Compound  Space group  System  Functional  Remark  Result  expt.
Al3GaP2Bi2  C2  -  hybrid DFT (HSE06)  -  formation energy -0.30 eV per atom  -
rhombohedral LuGaCO  R-3m  -  DFT (r2SCAN)  -  minimum optical phonon frequency ω_min at the Γ point (imaginary modes negative) 67.54 cm-1  -
tetragonal Zr2FeZn  P4/mmm  -  hybrid DFT (HSE06)  -  theoretical bandgap 0.00 eV  -
hexagonal zinc monosulfide  P63mc  +3% biaxial strain in the (0001) plane, other dimensions held  DFT (PBEsol)  -  static dielectric constant κ 9.8  unstrained ZnS (phase not stated): static permittivity = 8.6
monoclinic AgAu5S2F4  C2/m  -  DFT (PBEsol)  -  theoretical bandgap 0.00 eV  -
Cd2SnSSe2  P3m1  -  DFT (r2SCAN)  -  formation energy -0.54 eV per atom  -
Au3TaTe4  P-43m  -  DFT (r2SCAN)  without LO-TO splitting  maximum zone-center phonon frequency (no LO-TO splitting) 191 cm-1  -
LiSrAs  P63/mmc  -  DFT (PBEsol)  doubtful  static dielectric constant κ 24.6  -
ZrTiB4  P6/mmm  1 + 1 superlattice  N12  -  ρλ along the c-axis 31.58 10⁻¹⁶ Ω m²  -
tetragonal Pt8NiPd  P4/m  -1.6% biaxial strain in the (001) plane  PBEsol+DMFT  -  long-time d-shell moment in the paramagnet (maximum over sites) 0.509 Bohr magnetons; maximum equal-time d-shell moment 1.056 Bohr magnetons; quasiparticle mass enhancement 1/Z 1.207  -
monoclinic Gd4O4SeS  C2/m  -  mBEEF  -  formation energy -3.32 eV per atom  -
monoclinic RbKTl2Br2Cl2  P2/m  -  DFT (r2SCAN)  -  cell volume per atom 36.1 A^3/atom  -